Computed values

We ran r²SCAN+rVV10 on the reaction Si-C + H2 → Si-H + H-C of one molecule with one Si-C bond in organosilicate glass (SiCOH) with CH2 as a quarter of its bridges (modelled as Si32C16O48H32) (at one 1.87 Å bond picked as typical, with the attacked Si bonded to 1 O and 3 C, and the leaving C to 2 H and 2 Si at angles of 109°, 110° and 116° to the bond, at the transition state) (remark: the glass is a bond-switching model; other bonds change too) and found that its imaginary frequency (rest of the glass fixed) is 699 1/cm, its separation between the Si under attack and the departing C is 2.26 Å, its distance between the attacked Si and the attacking H of the molecule is 1.69 Å, its H(attacking)–H(transferred) distance is 1.17 Å and its distance between the leaving-group carbon and the transferring hydrogen is 1.26 Å.
We ran r²SCAN+rVV10 on the reaction Si-O + CH3OH → Si-OCH3 + H-O of one molecule with one Si-O bond in methylated silica glass (SiCOH) with three Si atoms for every two methyl groups (simulation cell Si₂₇C₁₈O₄₅H₅₄) (at one 1.62 Å bond picked as typical, with the attacked Si bonded to 4 O, and the leaving O to 2 Si at an angle of 139° to the bond, at the transition state) (remark: the glass is a bond-switching model) and found that its imaginary frequency (rest of the glass fixed) is 697 1/cm, its separation between the Si under attack and the departing O is 1.95 Å, its Si(attacked)–O(molecule) distance is 1.81 Å, its distance of the transferred hydrogen atom from the molecule's oxygen atom is 1.20 Å and its distance between the leaving-group oxygen and the transferring hydrogen is 1.20 Å.
We ran r²SCAN+rVV10 on the reaction Si-H + H2 → Si-H + H2 of one molecule with one Si-H bond in a-Si:H with 10 at.% H (H₁₂Si₁₀₈ model) (at one 1.5 Å bond picked for a low transition state, with the attacked Si bonded to 1 H and 3 Si, and the leaving H to 1 Si, at the transition state) (remark: a learned potential made the glass; other bonds change too; the highest of 2 saddles; a higher saddle may lie on the way) and found that its imaginary frequency (rest of the glass fixed) is 537 1/cm, its separation between the Si under attack and the departing H is 1.73 Å, its distance between the attacked Si and the attacking H of the molecule is 3.11 Å, its H(attacking)–H(transferred) distance is 1.41 Å and its d(H_leaving–H_transferred) is 0.87 Å.
We ran r²SCAN+rVV10 on the reaction Si-H + H2S → Si-SH + H2 of one molecule with one Si-H bond in amorphous SiCN:H with a hydrogen content of 39 at.% (simulation cell Si₃₆N₂₂C₂₈H₅₄) (at one 1.5 Å bond picked for a low product, with the attacked Si bonded to 1 H, 1 N and 2 C, and the leaving H to 1 Si, at the transition state) (remark: the glass is a bond-switching model) and found that its imaginary frequency (rest of the glass fixed) is 897 1/cm, its separation between the Si under attack and the departing H is 1.73 Å, its Si(attacked)–S(molecule) distance is 2.93 Å, its distance of the transferred hydrogen atom from the molecule's sulfur atom is 1.71 Å and its d(H_leaving–H_transferred) is 0.94 Å.
When the reaction Si-O + NH3 → Si-NH2 + H-O of one molecule with one Si-O bond in 7 at.% F-doped silica glass (SiOF) modeled as Si₃₆F₈O₆₈ (at one 1.62 Å bond picked as typical, with the attacked Si bonded to 4 O, and the leaving O to 2 Si at an angle of 141° to the bond, at the transition state) is calculated with r²SCAN+rVV10 (remark: the glass is a bond-switching model), the imaginary frequency (rest of the glass fixed) is 159 1/cm, the separation between the Si under attack and the departing O is 2.59 Å, the Si(attacked)–N(molecule) distance is 1.83 Å, the distance of the transferred hydrogen atom from the molecule's nitrogen atom is 1.07 Å and the distance between the leaving-group oxygen and the transferring hydrogen is 1.60 Å.
When the reaction Si-H + HF → Si-F + H2 of one molecule with one Si-H bond in hydrogenated amorphous silicon carbide (a-SiC:H, 42 at.% H, Si₄₀C₄₄H₆₀ cell) (at one 1.5 Å bond picked for a low product, with the attacked Si bonded to 1 H and 3 C, and the leaving H to 1 Si, at the transition state) is calculated with r²SCAN+rVV10 (remark: the glass is a bond-switching model), the imaginary frequency (rest of the glass fixed) is 704 1/cm, the separation between the Si under attack and the departing H is 1.80 Å, the Si(attacked)–F(molecule) distance is 2.16 Å, the distance of the transferred hydrogen atom from the molecule's fluorine atom is 1.29 Å and the d(H_leaving–H_transferred) is 0.89 Å.
We ran r²SCAN+rVV10 on the reaction Hf-O + NH3 → Hf-NH2 + H-O of one molecule with one Hf-O bond in amorphous HfSiO4 (at one 2.16 Å bond picked as typical, with the attacked Hf bonded to 7 O, and the leaving O to 3 Hf at angles of 90° and 147° to the bond, at the transition state) (remark: a learned potential made the glass; other bonds change too; the attacked bond doesn't fully break) and found that its imaginary frequency (rest of the glass fixed) is 339 1/cm, its separation between the Hf under attack and the departing O is 2.50 Å, its Hf(attacked)–N(molecule) distance is 2.32 Å, its distance of the transferred hydrogen atom from the molecule's nitrogen atom is 1.69 Å and its distance between the leaving-group oxygen and the transferring hydrogen is 1.01 Å.
We ran r²SCAN+rVV10 on the reaction Si-CH3 + HF → Si-F + CH4 of one molecule with one Si-CH3 bond in organosilicate glass (SiCOH) with one methyl group to three Si (modelled as Si30C10O55H30) (at one 1.83 Å bond picked for a low transition state, with the attacked Si bonded to 3 O and 1 C, and the leaving C to 3 H and 1 Si at angles of 109°, 111° and 113° to the bond, at the transition state) (remark: the glass is a bond-switching model) and found that its imaginary frequency (rest of the glass fixed) is 711 1/cm, its separation between the Si under attack and the departing C is 2.06 Å, its Si(attacked)–F(molecule) distance is 1.95 Å, its distance of the transferred hydrogen atom from the molecule's fluorine atom is 1.22 Å and its distance between the leaving-group carbon and the transferring hydrogen is 1.31 Å.
When the reaction Si-OH + HF → Si-F + H2O of one molecule with one Si-OH bond in amorphous SiO₂ with one OH group per six Si atoms (Si₃₆O₇₅H₆ model) (at one 1.62 Å bond picked for a low transition state, with the attacked Si bonded to 4 O, and the leaving O to 1 H and 1 Si at an angle of 118° to the bond, at the transition state) is calculated with r²SCAN+rVV10 (remark: the glass is a bond-switching model; the highest of 2 saddles), the imaginary frequency (rest of the glass fixed) is 393 1/cm, the separation between the Si under attack and the departing O is 1.73 Å, the Si(attacked)–F(molecule) distance is 2.17 Å, the distance of the transferred hydrogen atom from the molecule's fluorine atom is 1.36 Å and the distance between the leaving-group oxygen and the transferring hydrogen is 1.06 Å.
When the reaction Si-Si + HF → Si-F + H-Si of one molecule with one Si-Si bond in Si₄₄O₆₆ model of amorphous SiOₓ with x = 1.5 (at one 2.37 Å bond picked for a low product, with the attacked Si bonded to 3 O and 1 Si, and the leaving Si to 2 O and 2 Si at angles of 99°, 109° and 117° to the bond, at the transition state) is calculated with r²SCAN+rVV10 (remark: the glass is a bond-switching model; other bonds change too), the imaginary frequency (rest of the glass fixed) is 888 1/cm, the distance between the attacked and leaving Si atoms is 2.67 Å, the Si(attacked)–F(molecule) distance is 2.01 Å, the distance of the transferred hydrogen atom from the molecule's fluorine atom is 1.20 Å and the distance between the leaving-group silicon and the transferring hydrogen is 1.77 Å.
We ran r²SCAN+rVV10 on the reaction Ti-O + H2O → Ti-OH + H-O of one molecule with one Ti-O bond in amorphous phase of TiSi₂O₆ (at one 1.75 Å bond picked for a low transition state, with the attacked Ti bonded to 4 O, and the leaving O to 2 Ti at an angle of 99° to the bond, at the transition state) (remark: a learned potential made the glass; other bonds change too; the attacked bond doesn't fully break) and found that its imaginary frequency (rest of the glass fixed) is 597 1/cm, its separation between the Ti under attack and the departing O is 1.98 Å, its Ti(attacked)–O(molecule) distance is 2.15 Å, its distance of the transferred hydrogen atom from the molecule's oxygen atom is 1.13 Å and its distance between the leaving-group oxygen and the transferring hydrogen is 1.30 Å.
When the reaction Si-O + NH3 → Si-NH2 + H-O of one molecule with one Si-O bond in amorphous phase of Al₂SiO₅ (at one 1.61 Å bond picked as typical, with the attacked Si bonded to 4 O, and the leaving O to 1 Si and 1 Al at an angle of 150° to the bond, at the transition state) is calculated with r²SCAN+rVV10 (remark: a learned potential made the glass; other bonds change too; the highest of 2 saddles; the attacked bond doesn't fully break; a higher saddle may lie on the way), the imaginary frequency (rest of the glass fixed) is 328 1/cm, the separation between the Si under attack and the departing O is 1.76 Å, the Si(attacked)–N(molecule) distance is 3.07 Å, the distance of the transferred hydrogen atom from the molecule's nitrogen atom is 1.87 Å and the distance between the leaving-group oxygen and the transferring hydrogen is 1.00 Å.
When the reaction Si-H + NH3 → Si-NH2 + H2 of one molecule with one Si-H bond in amorphous SiCN:H with a hydrogen content of 21 at.% (simulation cell Si₄₆N₃₂C₂₆H₂₈) (at one 1.48 Å bond picked as typical, with the attacked Si bonded to 1 H, 1 N and 2 C, and the leaving H to 1 Si, at the transition state) is calculated with r²SCAN+rVV10 (remark: the glass is a bond-switching model), the imaginary frequency (rest of the glass fixed) is 999 1/cm, the separation between the Si under attack and the departing H is 1.74 Å, the Si(attacked)–N(molecule) distance is 1.85 Å, the distance of the transferred hydrogen atom from the molecule's nitrogen atom is 1.54 Å and the d(H_leaving–H_transferred) is 0.92 Å.
When the reaction Si-N + H2S → Si-SH + H-N of one molecule with one Si-N bond in amorphous phase of Si₃N₄ (at one 1.81 Å bond picked as typical, with the attacked Si bonded to 4 N, and the leaving N to 3 Si at angles of 114° and 125° to the bond, at the transition state) is calculated with r²SCAN+rVV10 (remark: a learned potential made the glass; other bonds change too; the highest of 2 saddles; a higher saddle may lie on the way), the imaginary frequency (rest of the glass fixed) is 207 1/cm, the separation between the Si under attack and the departing N is 2.69 Å, the Si(attacked)–S(molecule) distance is 3.85 Å, the distance of the transferred hydrogen atom from the molecule's sulfur atom is 2.19 Å and the distance between the leaving-group nitrogen and the transferring hydrogen is 1.04 Å.
We ran r²SCAN+rVV10 on the reaction Hf-O + NH3 → Hf-NH2 + H-O of one molecule with one Hf-O bond in amorphous HfO2 (at one 1.92 Å bond picked for a low transition state and for a low product, with the attacked Hf bonded to 7 O, and the leaving O to 2 Hf at an angle of 113° to the bond, at the transition state) (remark: a learned potential made the glass; other bonds change too; the attacked bond doesn't fully break) and found that its imaginary frequency (rest of the glass fixed) is 220 1/cm, its separation between the Hf under attack and the departing O is 2.04 Å, its Hf(attacked)–N(molecule) distance is 2.70 Å, its distance of the transferred hydrogen atom from the molecule's nitrogen atom is 1.47 Å and its distance between the leaving-group oxygen and the transferring hydrogen is 1.04 Å.
We ran r²SCAN+rVV10 on the reaction Al-N + NH3 → Al-NH2 + H-N of one molecule with one Al-N bond in amorphous phase of AlN (at one 1.86 Å bond picked for a low transition state, with the attacked Al bonded to 4 N, and the leaving N to 4 Al at angles of 86°, 107° and 162° to the bond, at the transition state) (remark: a learned potential made the glass; other bonds change too; the attacked bond doesn't fully break) and found that its imaginary frequency (rest of the glass fixed) is 609 1/cm, its separation between the Al under attack and the departing N is 1.95 Å, its Al(attacked)–N(molecule) distance is 2.50 Å, its distance of the transferred hydrogen atom from the molecule's nitrogen atom is 1.30 Å and its distance between the leaving-group nitrogen and the transferring hydrogen is 1.24 Å.